tetragonal AsF₅ in #87, (001) biaxial strain, ε = +0.8%
functional: PBE0@PBE
theoretical E_g: 6.9 eV

TiTaRu2 in P4/mmm
functional: GGA-PBEsol
C13: 222.0 GPa
C33: 320.7 GPa
C44: 94.93 GPa

zincblende NbN in #216
functional: SCAN
theoretical E_g: 0.0 eV
observed: NbN (δ, cubic, Fm-3m): band gap = 0 eV (a metal, no gap)

rhombohedral CdPbSSe in #160, 2 GPa
functional: LDA (VWN)
direction-averaged hole mass m_h (harmonic mean): 0.404 m_0

monoclinic NiRuGeSi in #4, uniaxial strain ∥ [010]: +1%
functional: GGA-PBE
theoretical E_g: 0.0 eV

LiH in Fm-3m
functional: AM05
theoretical E_g: 2.7 eV

tetragonal AlBAs₂ in #115
functional: PBE+D3(BJ)
cell volume per atom: 18 A^3/atom

rhombohedral HgSr₂B₂O₆ in #166, (0001) biaxial strain, ε = -3%
functional: GGA-PBE
remark: doubtful
direction-averaged hole mass m_h (harmonic mean): 1.243 m_0

β-PbLi, -3.6% strain along [110], no Poisson relaxation
functional: GGA-PBEsol
density of states within about 0.2 eV of the Fermi energy: 0.334 states/eV per atom
average v_F: 13.94 10⁵ m/s
E_strain: 6.484 meV/atom
stress along the uniaxial loading direction (positive for tension): -2.582 GPa

monoclinic Bi₂RbCsF₈ in #10, ε_biax = +1% in the (010) plane, all other strains zero
functional: r²SCAN+D4
theoretical E_g^dir: 5.163 eV

hexagonal ordered Ge₀.₇₅Si₀.₂₅ in #187
functional: GGA-PBEsol
theoretical E_g^dir: 0.223 eV

trigonal MgPbS₂ in #156
functional: HSE
theoretical E_g: 1.8 eV

cubic HgNa₃ in #225
functional: DFT-LDA
density of states within about 0.2 eV of the Fermi energy: 0.374 states/eV per atom
average v_F: 8.879 10⁵ m/s

hexagonal In₂SbBr in #187
functional: GGA-PBEsol
density of states within about 0.2 eV of the Fermi energy: 0.434 states/eV per atom

BaWO4 in I41/amd
functional: MACE-MPA-0 (machine-learned potential)
cell volume per atom: 20 A^3/atom

trigonal Al₃P₂Sb in #156
functional: HSEsol
theoretical E_g^dir: 1.444 eV